r²SCAN+rVV10//rev-vdW-DF2 predicts that the reaction CH3CH(CH3)OH* → CH3CH(CH3)O* + H* on Mo(110) precovered with 10.7 F per nm² (1.12 nm² cell) (remark: the same calculation in rev-vdW-DF2 missed its lab check on clean surfaces' barriers; the layer has a lower arrangement that the search missed; the barrier may be too high, as the path starts above the reactants' lowest state; any barrier to entering the layer is left out) has an energy of the transition state relative to the gas-phase reactant of -0.68 eV.